DFT results

HfO₂ in the polar orthorhombic Pca2_1 structure with Zr replacing 25% of the cations, the dopants filling adjacent (001) cation planes of the polar phase in turn, stress-free, Hf24Zr8O64 cell, lowest unconstrained path found for polarization reversal in 32 formula units by DFT (LDA) (remark: not checked against measurements) => ΔEsw (switching barrier) 58.0 meV per formula unit
w-GaN with 41.7% Sc on the cation sublattice, ordered as complete columns parallel to c, stress-free, Ga28Sc20N48 cell, uniform polarization reversal through the layered hexagonal structure by DFT-r2SCAN (remark: not checked against measurements) => ΔEsw (switching barrier) 158.4 meV per formula unit, energy offset of the reversed-polarization state from the starting state, without dopant migration -0.1 meV per formula unit
polar o-ZrO₂ with 6.25% of the cations replaced by Bi and 1.56% of the O sites left vacant as compensation, stress-free, one quasi-random Zr30Bi2O63 cell, lowest unconstrained path found for polarization reversal in 32 formula units by r2SCAN+rVV10 (remark: not checked against measurements) => ΔEsw (switching barrier) 35.2 meV per formula unit
polar orthorhombic ZrO₂ (space group 29) with a cation-site Ge fraction of 6.25%, (111) film at +1% biaxial strain, one quasi-random Zr30Ge2O64 cell, uniform polarization reversal through the tetragonal structure by DFT-r2SCAN (remark: not checked against measurements) => ΔEsw (switching barrier) 18.1 meV per formula unit, energy offset of the reversed-polarization state from the starting state, without dopant migration 14.0 meV per formula unit, spontaneous polarization Ps (half the switched charge along c) 37.5 μC/cm2
polar o-HfO₂ with 6.25% of the cations replaced by Al and 1.56% of the O sites left vacant as compensation, (001) film at -1% biaxial strain, one quasi-random Hf30Al2O63 cell, uniform polarization reversal with the polar and spacer layers swapping roles by DFT-PBEsol (remark: not checked against measurements) => ΔEsw (switching barrier) 59.1 meV per formula unit, energy offset of the reversed-polarization state from the starting state, without dopant migration 26.8 meV per formula unit, spontaneous polarization Ps (half the switched charge along c) 49.2 μC/cm2
polar o-HfO₂ with 3.12% of the cations replaced by Ca and 1.56% of the O sites left vacant as compensation, (111) film at 0% biaxial strain, one quasi-random Hf31CaO63 cell, uniform polarization reversal with oxygen crossing the cation planes, through Pbcm by DFT-PBEsol (remark: not checked against measurements) => ΔEsw (switching barrier) 166.6 meV per formula unit, energy offset of the reversed-polarization state from the starting state, without dopant migration -0.1 meV per formula unit, spontaneous polarization Ps (half the switched charge along c) 66.3 μC/cm2
polar orthorhombic (Pca21) HfO2 with Ba on 3.12% of the cation sites and compensating vacancies on 1.56% of the O sites, (001) film at -3% biaxial strain, one quasi-random Hf31BaO63 cell, uniform polarization reversal with the polar and spacer layers swapping roles by HSE06 on r2SCAN+rVV10 geometries (remark: not checked against measurements) => ΔEsw (switching barrier) 97.9 meV per formula unit
wurtzite ZnO with Mg on 58.3% of the cation sites, stress-free, one quasi-random Mg28Zn20O48 cell, lowest unconstrained path found for polarization reversal in 48 formula units by r2SCAN+rVV10 (remark: not checked against measurements; its saddle is one of uniform reversal) => ΔEsw (switching barrier) 23.6 meV per formula unit
polar orthorhombic (Pca21) Hf0.5Zr0.5O2 with Gd on 12.5% of the cation sites and Ta on 12.5% of the cation sites, stress-free, one quasi-random Hf12Zr12Gd4Ta4O64 cell, uniform polarization reversal with oxygen crossing the cation planes, through Pbcm by r2SCAN+rVV10 (remark: not checked against measurements) => ΔEsw (switching barrier) 127.5 meV per formula unit, energy offset of the reversed-polarization state from the starting state, without dopant migration 0.4 meV per formula unit, spontaneous polarization Ps (half the switched charge along c) 66.9 μC/cm2
GaN (wurtzite), Gd content 8.33% of cation sites, (0001) film at -3% biaxial strain, one quasi-random Ga44Gd4N48 cell, uniform polarization reversal through the layered hexagonal structure by r2SCAN+rVV10 (remark: not checked against measurements) => ΔEsw (switching barrier) 599.7 meV per formula unit, energy offset of the reversed-polarization state from the starting state, without dopant migration 0.3 meV per formula unit
GaN (wurtzite), Lu content 8.33% of cation sites, (0001) film at -3% biaxial strain, one quasi-random Ga44Lu4N48 cell, uniform polarization reversal through the layered hexagonal structure by DFT-r2SCAN (remark: not checked against measurements) => ΔEsw (switching barrier) 611.9 meV per formula unit, energy offset of the reversed-polarization state from the starting state, without dopant migration 0.0 meV per formula unit, spontaneous polarization Ps (half the switched charge along c) 141.1 μC/cm2
wurtzite Al0.67Sc0.33N with Mg on 12.5% of the cation sites and compensating vacancies on 4.17% of the N sites, stress-free, one quasi-random Al26Sc16Mg6N46 cell, lowest unconstrained path found for polarization reversal in 48 formula units by HSE06 on r2SCAN+rVV10 geometries (remark: not checked against measurements; its saddle is one of uniform reversal) => ΔEsw (switching barrier) 15.0 meV per formula unit
AlN (wurtzite), In content 33.3% of cation sites, (0001) film at -3% biaxial strain, one quasi-random Al32In16N48 cell, uniform polarization reversal through the layered hexagonal structure by DFT-r2SCAN (remark: not checked against measurements) => ΔEsw (switching barrier) 671.5 meV per formula unit, energy offset of the reversed-polarization state from the starting state, without dopant migration -0.2 meV per formula unit, spontaneous polarization Ps (half the switched charge along c) 139.3 μC/cm2
ZnO (wurtzite), Mg content 16.7% of cation sites, (0001) film at +1% biaxial strain, one quasi-random Zn40Mg8O48 cell, uniform polarization reversal through the layered hexagonal structure by DFT (LDA) (remark: not checked against measurements) => ΔEsw (switching barrier) 185.6 meV per formula unit, energy offset of the reversed-polarization state from the starting state, without dopant migration -0.1 meV per formula unit
polar orthorhombic (Pca21) HfO2 with Sc on 12.5% of the cation sites and Nb on 12.5% of the cation sites, stress-free, one quasi-random Hf24Sc4Nb4O64 cell, uniform polarization reversal with oxygen crossing the cation planes, through Pbcm by DFT-PBEsol (remark: not checked against measurements) => ΔEsw (switching barrier) 147.7 meV per formula unit, energy offset of the reversed-polarization state from the starting state, without dopant migration 1.3 meV per formula unit, spontaneous polarization Ps (half the switched charge along c) 67.5 μC/cm2
polar orthorhombic (Pca21) ZrO2 with B on 12.5% of the cation sites and compensating vacancies on 3.12% of the O sites, stress-free, one quasi-random Zr28B4O62 cell, uniform polarization reversal with oxygen crossing the cation planes, through Pbcm by DFT (LDA) (remark: not checked against measurements; the polar phase is strongly distorted) => ΔEsw (switching barrier) 219.1 meV per formula unit, energy offset of the reversed-polarization state from the starting state, without dopant migration -3.3 meV per formula unit, spontaneous polarization Ps (half the switched charge along c) 83.6 μC/cm2
GaN (wurtzite), Y content 16.7% of cation sites, (0001) film at +3% biaxial strain, one quasi-random Ga40Y8N48 cell, uniform polarization reversal through the layered hexagonal structure by DFT (LDA) (remark: not checked against measurements) => ΔEsw (switching barrier) 310.3 meV per formula unit, energy offset of the reversed-polarization state from the starting state, without dopant migration 0.3 meV per formula unit
polar o-Hf₀.₅Zr₀.₅O₂ with 6.25% of the cations replaced by La and 1.56% of the O sites left vacant as compensation, (111) film at +2% biaxial strain, one quasi-random Hf15Zr15La2O63 cell, uniform polarization reversal with the polar and spacer layers swapping roles by HSE06 on r2SCAN+rVV10 geometries (remark: not checked against measurements) => ΔEsw (switching barrier) 22.0 meV per formula unit
Al₀.₈₃Sc₀.₁₇N (wurtzite), In content 4.17% of cation sites, stress-free, one quasi-random Al38Sc8In2N48 cell, uniform polarization reversal through the layered hexagonal structure by DFT-r2SCAN (remark: not checked against measurements) => ΔEsw (switching barrier) 187.3 meV per formula unit, energy offset of the reversed-polarization state from the starting state, without dopant migration 0.8 meV per formula unit, spontaneous polarization Ps (half the switched charge along c) 123.6 μC/cm2
polar o-Hf₀.₅Zr₀.₅O₂ with 12.5% of the cations replaced by La and 3.12% of the O sites left vacant as compensation, stress-free, one quasi-random Hf14Zr14La4O62 cell, uniform polarization reversal with oxygen crossing the cation planes, through Pbcm by HSE06 on r2SCAN+rVV10 geometries (remark: not checked against measurements; includes an atom's hop to another site) => ΔEsw (switching barrier) 193.7 meV per formula unit
polar orthorhombic (Pca21) Hf0.5Zr0.5O2 with Sc on 12.5% of the cation sites and compensating vacancies on 3.12% of the O sites, stress-free, one quasi-random Hf14Zr14Sc4O62 cell, lowest unconstrained path found for polarization reversal in 32 formula units by DFT (LDA) (remark: not checked against measurements) => ΔEsw (switching barrier) 16.4 meV per formula unit
polar orthorhombic (Pca21) ZrO2 with Y on 6.25% of the cation sites and compensating vacancies on 1.56% of the O sites, (111) film at +2% biaxial strain, one quasi-random Zr30Y2O63 cell, lowest unconstrained path found for polarization reversal in 32 formula units by DFT (LDA) (remark: not checked against measurements) => ΔEsw (switching barrier) 12.0 meV per formula unit
polar orthorhombic HfO₂ whose cation sites are 6.25% La and 6.25% Sc, with 3.12% of the O sites vacant to compensate, stress-free, one quasi-random Hf28La2Sc2O62 cell, uniform polarization reversal with oxygen crossing the cation planes, through Pbcm by DFT-r2SCAN (remark: not checked against measurements) => ΔEsw (switching barrier) 153.5 meV per formula unit, energy offset of the reversed-polarization state from the starting state, without dopant migration -4.3 meV per formula unit, spontaneous polarization Ps (half the switched charge along c) 67.1 μC/cm2
polar orthorhombic (Pca21) Hf0.5Zr0.5O2 with Ga on 6.25% of the cation sites and compensating vacancies on 1.56% of the O sites, (111) film at +1% biaxial strain, one quasi-random Hf15Zr15Ga2O63 cell, lowest unconstrained path found for polarization reversal in 32 formula units by DFT-PBEsol (remark: not checked against measurements) => ΔEsw (switching barrier) 30.1 meV per formula unit
polar orthorhombic (Pca21) HfO2 with Gd on 6.25% of the cation sites and Nb on 6.25% of the cation sites, stress-free, one quasi-random Hf28Gd2Nb2O64 cell, uniform polarization reversal with oxygen crossing the cation planes, through Pbcm by DFT (LDA) (remark: not checked against measurements) => ΔEsw (switching barrier) 152.0 meV per formula unit, energy offset of the reversed-polarization state from the starting state, without dopant migration 1.1 meV per formula unit, spontaneous polarization Ps (half the switched charge along c) 67.0 μC/cm2
polar o-Hf₀.₅Zr₀.₅O₂ with 3.12% of the cations replaced by Ca and 1.56% of the O sites left vacant as compensation, (111) film at -1% biaxial strain, one quasi-random Zr16Hf15CaO63 cell, uniform polarization reversal with the polar and spacer layers swapping roles by DFT-r2SCAN (remark: not checked against measurements) => ΔEsw (switching barrier) 51.7 meV per formula unit, energy offset of the reversed-polarization state from the starting state, without dopant migration 20.4 meV per formula unit, spontaneous polarization Ps (half the switched charge along c) 49.0 μC/cm2
wurtzite Al0.75Sc0.25N with B on 8.33% of the cation sites, stress-free, one quasi-random Al32Sc12B4N48 cell, lowest unconstrained path found for polarization reversal in 48 formula units by DFT (LDA) (remark: not checked against measurements) => ΔEsw (switching barrier) 40.3 meV per formula unit
AlN (wurtzite), Ga content 8.33% of cation sites, stress-free, one quasi-random Al44Ga4N48 cell, lowest unconstrained path found for polarization reversal in 48 formula units by DFT-r2SCAN (remark: not checked against measurements) => ΔEsw (switching barrier) 90.6 meV per formula unit
polar orthorhombic (Pca21) HfO2 with Sc on 12.5% of the cation sites and compensating vacancies on 3.12% of the O sites, stress-free, one quasi-random Hf28Sc4O62 cell, uniform polarization reversal through the tetragonal structure by DFT (LDA) (remark: not checked against measurements) => ΔEsw (switching barrier) 49.7 meV per formula unit, energy offset of the reversed-polarization state from the starting state, without dopant migration 24.2 meV per formula unit, spontaneous polarization Ps (half the switched charge along c) 45.6 μC/cm2
polar o-HfO₂ with 18.8% of the cations replaced by Sb and 4.69% of the O sites left vacant as compensation, stress-free, one quasi-random Hf26Sb6O61 cell, uniform polarization reversal with the polar and spacer layers swapping roles by DFT-r2SCAN (remark: not checked against measurements; another path to the same state is lower) => ΔEsw (switching barrier) 48.6 meV per formula unit
polar o-HfO₂ with 3.12% of the cations replaced by Sr and 1.56% of the O sites left vacant as compensation, (001) film at -1% biaxial strain, one quasi-random Hf31SrO63 cell, uniform polarization reversal with the polar and spacer layers swapping roles by DFT-PBEsol (remark: not checked against measurements) => ΔEsw (switching barrier) 77.7 meV per formula unit, energy offset of the reversed-polarization state from the starting state, without dopant migration 24.2 meV per formula unit, spontaneous polarization Ps (half the switched charge along c) 52.8 μC/cm2
Ga₀.₇₅Sc₀.₂₅N (wurtzite), B content 2.08% of cation sites, stress-free, one quasi-random Ga35Sc12BN48 cell, lowest unconstrained path found for polarization reversal in 48 formula units by DFT-r2SCAN (remark: not checked against measurements) => ΔEsw (switching barrier) 81.0 meV per formula unit